DFT results

Q: What does PBEsol + Landauer transport give for interstitial C at the asymmetric 48.9° Σ51 (1 $\bar{4}$ 0)/($\bar{1}$0 $\bar{2}$ 7) grain boundary in bcc Mo (123 sites prescreened with a machine-learned potential, this one at rank 90 from the most stable, 0.81 solute atoms per square nanometre) (remark: the same calculation in r2SCAN missed its lab check on pure metals' clean boundaries)?
A: The ΔRA relative to the clean boundary is 0.021 fΩ m², the resistance–area product (RA) is 1.00 fΩ m², the average reflection probability R for electrons incident from the (1 $\bar{4}$ 0) grain is 56.8 %, the average reflection probability R for electrons incident from the ($\bar{1}$0 $\bar{2}$ 7) grain is 54.6 % and the specific Landauer conductance (per unit area) is 0.5552 ×10¹⁵ S/m².

Q: What does r²SCAN + Landauer transport give for Al at the Σ7 (111) twist grain boundary in fcc Cu (substituted for Cu, areal solute concentration 2.58 atoms/nm²) (remark: this method missed its lab check on pure metals' clean boundaries; the solute changed the boundary's structure; may not be converged)?
A: The ΔRA relative to the clean boundary is 0.029 fΩ m², the resistance–area product (RA) is 0.133 fΩ m², the R̄ is 12.9 % and the specific Landauer conductance (per unit area) is 0.9720 ×10¹⁵ S/m².

Task: estimate the r²SCAN + Landauer transport result for interstitial O at the Σ7 (321)[-111] symmetric tilt grain boundary in CsCl-type RuAl (1.0 solute atoms per nm²) (remark: this method missed its lab check on pure metals' clean boundaries; may not be converged).
Answer: ΔRA relative to the clean boundary 0.020 fΩ m², resistance–area product (RA) 1.14 fΩ m², R̄ 60.8 % and specific Landauer conductance (per unit area) 0.5356 ×10¹⁵ S/m²

Task: estimate the r²SCAN + Landauer transport result for H at the Σ11 (113)[1-10] symmetric tilt grain boundary in fcc Al (interstitial, 2.52 solute atoms per nm²) (remark: this method missed its lab check on pure metals' clean boundaries; may not be converged).
Answer: ΔRA relative to the clean boundary 0.032 fΩ m², resistance–area product (RA) 0.379 fΩ m², R̄ 35.3 % and specific Landauer conductance (per unit area) 0.9317 ×10¹⁵ S/m²

Task: estimate the PBEsol + Landauer transport result for Si solutes at the symmetric Σ7 (21$\bar{3}$0)[0001] tilt boundary in hcp Ru (substituted for Ru, areal solute concentration 3.28 atoms/nm²) (remark: the same calculation in r2SCAN missed its lab check on pure metals' clean boundaries; the solute changed the boundary's structure; may not be converged).
Answer: ΔRA relative to the clean boundary 0.211 fΩ m², resistance–area product (RA) 0.790 fΩ m², R̄ 53.5 % and specific Landauer conductance (per unit area) 0.6775 ×10¹⁵ S/m²

Q: What does PBEsol + Landauer transport give for the L12 Al$_{3}$Sc Σ5 (210)[001] symmetric tilt boundary with P replacing Al (areal solute density 0.89 atoms/nm²) (remark: the same calculation in r2SCAN missed its lab check on pure metals' clean boundaries; may not be converged)?
A: The ΔRA relative to the clean boundary is 0.16 fΩ m², the resistance–area product (RA) is 1.64 fΩ m², the R̄ is 48.7 % and the specific Landauer conductance (per unit area) is 0.2972 ×10¹⁵ S/m².

Task: estimate the PBEsol + Landauer transport result for Mo at the Σ5 (210)[001] symmetric tilt grain boundary of Rh (fcc) (substituted for Rh, areal solute concentration 3.1 atoms/nm²) (remark: the same calculation in r2SCAN missed its lab check on pure metals' clean boundaries; may not be converged).
Answer: ΔRA relative to the clean boundary 0.131 fΩ m², resistance–area product (RA) 0.449 fΩ m², R̄ 51.2 % and specific Landauer conductance (per unit area) 1.142 ×10¹⁵ S/m²

Task: estimate the PBEsol + Landauer transport result for interstitial O solute at the asymmetric 52.2° Σ75 (3 $\bar{4}$ 0)/(2 $\bar{1}$1 10) boundary in fcc Ir (132 sites prescreened with a machine-learned potential, this one at rank 68 from the most stable, 0.9 solute atoms per square nanometre) (remark: the same calculation in r2SCAN missed its lab check on pure metals' clean boundaries).
Answer: ΔRA relative to the clean boundary 0.076 fΩ m², resistance–area product (RA) 0.649 fΩ m², average reflection probability R for electrons incident from the (3 $\bar{4}$ 0) grain 57.3 %, average reflection probability R for electrons incident from the (2 $\bar{1}$1 10) grain 56.7 % and specific Landauer conductance (per unit area) 0.8788 ×10¹⁵ S/m²

Q: What does LAK + Landauer transport give for the CsCl-type NiAl Σ3 (112)[1$\bar{1}$0] symmetric tilt boundary with S replacing Ni (areal solute density 4.98 atoms/nm²) (remark: the same calculation in r2SCAN missed its lab check on pure metals' clean boundaries; may not be converged)?
A: The ΔRA relative to the clean boundary is 1.58 fΩ m², the resistance–area product (RA) is 1.89 fΩ m², the R̄ is 66.4 % and the specific Landauer conductance (per unit area) is 0.3510 ×10¹⁵ S/m².

Task: estimate the r²SCAN + Landauer transport result for F at the asymmetric 104° grain boundary (2 -3 5)/(-1 0 -1) in MnP-type NiSi (lowest configuration found in the search, areal density 3.16 solute atoms/nm²) (remark: this method missed its lab check on pure metals' clean boundaries; the solute changed the boundary's structure; may depend on the cell's size; may not be converged).
Answer: ΔRA relative to the clean boundary 0.22 fΩ m², resistance–area product (RA) 2.16 fΩ m², average reflection probability R for electrons incident from the (2 $\bar{3}$ 5) grain 54.8 %, average reflection probability R for electrons incident from the ($\bar{1}$ 0 $\bar{1}$) grain 58.1 % and specific Landauer conductance (per unit area) 0.2612 ×10¹⁵ S/m²

Task: estimate the LDA + Landauer transport result for Mn on the Ti sublattice at the (011) twin in C54 TiSi$_{2}$ (0.88 solutes/nm², a < b < c setting) (remark: the same calculation in r2SCAN missed its lab check on pure metals' clean boundaries; the solute hardly binds there; the solute's site lies off the boundary plane; what a magnetic solute adds depends strongly on the functional; the functionals differ on the solute's moment; may not be converged; its magnetic state is unsure).
Answer: ΔRA relative to the clean boundary 0.282 fΩ m², resistance–area product (RA) 1.08 fΩ m², R̄ 39.7 % and specific Landauer conductance (per unit area) 0.3683 ×10¹⁵ S/m²

Task: estimate the r²SCAN + Landauer transport result for interstitial O at the asymmetric 52.2° grain boundary (3 -4 0)/(2 -11 10) (Σ75) in bcc W (site ranked 1 of 117 from the most stable by a learned potential, 0.66 solute atoms per nm²) (remark: this method missed its lab check on pure metals' clean boundaries).
Answer: ΔRA relative to the clean boundary -0.006 fΩ m², resistance–area product (RA) 1.62 fΩ m², average reflection probability R for electrons incident from the (3 $\bar{4}$ 0) grain 56.7 %, average reflection probability R for electrons incident from the (2 $\bar{1}$1 10) grain 57.1 % and specific Landauer conductance (per unit area) 0.3514 ×10¹⁵ S/m²

Q: What does r²SCAN + Landauer transport give for substitutional Ag on the Mo site at the (112)[1$\bar{1}$0] symmetric tilt grain boundary of C11b MoSi$_{2}$ (areal solute density 2.44 atoms/nm²) (remark: this method missed its lab check on pure metals' clean boundaries; the functionals differ widely on the added resistance; may not be converged; sensitive to the cell, as the crystal has few channels)?
A: The ΔRA relative to the clean boundary is -3 fΩ m², the resistance–area product (RA) is 11.9 fΩ m², the R̄ is 60.7 % and the specific Landauer conductance (per unit area) is 0.05108 ×10¹⁵ S/m².